r2SCAN predicts that As<sub>2</sub>S<sub>3</sub>SbSc<sub>6</sub> (C2/m, No. 12) has a plasma frequency ω<sub>p</sub> of 3.69 eV, a r.m.s. Fermi speed of 5.21 ×10⁵ m/s, a bulk resistivity × electron mean free path of 19.8 ×10⁻¹⁶ Ω m², a min. plasma freq. of 3.12 eV, a max. plasma freq. of 4.27 eV and a ρλ product along the best axis of 15.9 ×10⁻¹⁶ Ω m².
r2SCAN predicts that Sc<sub>2</sub>Zn<sub>9</sub>Zr (R-3m, No. 166) has a worst-axis ρ<sub>0λ</sub> of 18.1 ×10⁻¹⁶ Ω m².
r2SCAN gives ordered Sr<sub>0.5</sub>Ca<sub>0.5</sub>S<sub>3</sub> (C2, No. 5) a magnitude of C<sub>Q</sub>(Ca) of 2.34 MHz and a highest nuclear quadrupole resonance frequency of calcium of 0.494 MHz.
r2SCAN predicts that MgRu<sub>4</sub>V<sub>3</sub> (P4/mmm, No. 123) has an electronic DOS at the Fermi energy of 0.64 per eV per atom.
r2SCAN gives Au<sub>3</sub>Ge<sub>2</sub>Sr (C2/m, No. 12) an interband contribution to ε<sub>2</sub> at 3 eV of 9.8 and an interband contribution to ε<sub>2</sub> at 5 eV of 6.3.
r2SCAN predicts that Ge<sub>2</sub>IrPdSr (P4/nmm, No. 129) has a reflectance (λ = 450 nm) of 42 %, a reflectance (λ = 550 nm) of 56 %, a reflectance (λ = 633 nm) of 68 % and a reflectance (λ = 650 nm) of 69 %.
r²SCAN+U shifted to the HSE06 gap predicts that FrMgVF6 (Imma) has a long-wavelength refractive index of 1.50, an electronic contribution to the dielectric constant of 2.26, an optical constant n at 589 nm of 1.51, a birefringence Δn at long wavelengths of 0.021, an optical birefringence at 589 nm of 0.022 and an Abbe number of 79.
r²SCAN+rVV10 predicts that CaZnBr4 (Cmcm) has an average volume per atom of 30 Å³ per atom.
r²SCAN+U predicts that Ac<sub>6</sub>O<sub>12</sub>Pu (R-3, No. 148) has an energy above the convex hull of 0.0 meV per atom and a ρ<sub>calc</sub> of 8.62 g/cm³.
r2SCAN predicts that Al<sub>9</sub>CaFe (P6<sub>3</sub>/mmc, No. 194) has a plasma frequency ω<sub>p</sub> of 4.02 eV, a r.m.s. Fermi speed of 6.09 ×10⁵ m/s, a bulk resistivity × electron mean free path of 19.9 ×10⁻¹⁶ Ω m², a min. plasma freq. of 3.91 eV, a max. plasma freq. of 4.23 eV and a ρλ product along the best axis of 18.1 ×10⁻¹⁶ Ω m².
r2SCAN gives Nb<sub>2</sub>Se<sub>3</sub> (P2<sub>1</sub>/m, No. 11) an interband contribution to ε<sub>2</sub> at 0.5 eV of 32, an interband contribution to ε<sub>2</sub> at 0.75 eV of 19, an interband contribution to ε<sub>2</sub> at 1 eV of 16, an interband contribution to ε<sub>2</sub> at 1.25 eV of 10, an interband contribution to ε<sub>2</sub> at 1.5 eV of 6.8 and an interband contribution to ε<sub>2</sub> at 2 eV of 11.
r2SCAN predicts that Mg<sub>2</sub>SrZn<sub>2</sub> (C2/m, No. 12) has a ratio of absorption cross-section to particle volume for a small sphere suspended in water at wavelengths of 400 to 700 nm of 21 μm²/μm³ and a ratio of absorption cross-section to particle volume for a small sphere suspended in water at wavelengths of 700 to 1350 nm of 5.7 μm²/μm³.
HSE06 gives La<sub>2</sub>Li<sub>3</sub>NpSe<sub>6</sub> (C2/m, No. 12) a calculated E<sub>g</sub> (direct) of 2.01 eV.
r²SCAN shifted to the HSE06 gap gives CeYCu₂O₂Te₂ (P4mm, No. 99) a refractive index for 589 nm light polarised normal to the c axis of 2.79 and a refractive index n<sub>c</sub> at 589 nm of 2.72.
r²SCAN+rVV10 gives ScSe<sub>4</sub>Tl (P4/nbm, No. 125) a m<sub>e</sub>* (∥ ab) of 0.33 mₑ and a m<sub>e</sub>* along c of 1.2 mₑ.
r2SCAN predicts that LiMnTeO6 (P312) has an electric field gradient V<sub>zz</sub> at Li of 0.01 ×10²¹ V/m², an electric field gradient V<sub>zz</sub> at Mn of 1.79 ×10²¹ V/m², a Mn quadrupolar asymmetry parameter η<sub>Q</sub> of 0.02, a magnitude of C<sub>Q</sub>(Mn) of 14.3 MHz, a highest nuclear quadrupole resonance frequency of manganese of 4.29 MHz and an electric field gradient V<sub>zz</sub> at Te of 4.93 ×10²¹ V/m².
r²SCAN+U predicts that V3O2F5 (Immm) has an average volume of vanadium atoms by Bader partitioning of 8.5 Å^3, an average volume of oxygen atoms by Bader partitioning of 13.9 Å^3 and an average volume of fluorine atoms by Bader partitioning of 15.2 Å^3.
r²SCAN+U+rVV10 predicts that NaWF6 (P-1) has a conduction-band mass along the layers of 25 mₑ, a density of states effective mass for electrons of 20 mₑ, a conduction-band effective DOS at room temperature of 2.3e+21 cm⁻³, an energy of the next same-spin conduction band above the lowest conduction band of 0.00 eV, a hole mass of 49 mₑ and a hole effective mass parallel to the layers of 37 mₑ.
r²SCAN+rVV10 gives Rb2TmInI6 (R-3) a nearest-neighbour bond length d(Tm–I) of 2.98 angstrom, a nearest-neighbour bond length d(In–I) of 3.37 angstrom and a nearest-neighbour bond length d(Rb–I) of 3.64 angstrom.
r²SCAN+rVV10 predicts that C10H12O3N2 (P1) has an enthalpy of formation of -0.1 eV atom⁻¹.
r²SCAN+rVV10 gives Cl<sub>4</sub>Cs<sub>3</sub>In (Cmcm, No. 63) a CBM effective mass of 0.82 mₑ.
r2SCAN predicts that Ga<sub>3</sub>Ni<sub>2</sub>Rh (P4/mmm, No. 123) has a reflectance (λ = 450 nm) of 42 %, a reflectance (λ = 550 nm) of 47 %, a reflectance (λ = 633 nm) of 47 % and a reflectance (λ = 650 nm) of 47 %.
r2SCAN gives Ca<sub>3</sub>In (P6<sub>3</sub>/mmc, No. 194) an electric field gradient V<sub>zz</sub> at Ca of -0.47 ×10²¹ V/m², a Ca quadrupolar asymmetry parameter η<sub>Q</sub> of 0.27, a magnitude of C<sub>Q</sub>(Ca) of 0.464 MHz, a highest nuclear quadrupole resonance frequency of calcium of 0.099 MHz, an electric field gradient V<sub>zz</sub> at In of -4.85 ×10²¹ V/m² and an In quadrupolar asymmetry parameter η<sub>Q</sub> of 0.00.
r2SCAN gives BiO<sub>6</sub>PdSb (P-31c, No. 163) an electric field gradient V<sub>zz</sub> at Bi of -12.7 ×10²¹ V/m², a Bi quadrupolar asymmetry parameter η<sub>Q</sub> of 0.00, a magnitude of C<sub>Q</sub>(Bi) of 129 MHz, a highest nuclear quadrupole resonance frequency of bismuth of 21.5 MHz, an electric field gradient V<sub>zz</sub> at Sb of 5.75 ×10²¹ V/m² and a Sb quadrupolar asymmetry parameter η<sub>Q</sub> of 0.00.